Simulation summary

bare Ta(110), surface Ta atom (bonded to 10 Ta, and to F and W of the adsorbate; level with the adsorbate-free surface's top heavy atom) beside reacted WF6 (split into F4W (on Ta) and 2 × F (on Ta)), coverage 0.81 per nm² by PBEsol ΔSCF on r²SCAN+rVV10 geometries (remark: its lab check passed, but had no case like this; other products may be lower) => core-level Ta 4f7/2 binding energy (from the Fermi level, calibrated to one measured line) 22.07 eV, core-level Ta 4f7/2 binding-energy shift (relative to the substrate's own line) 0.51 eV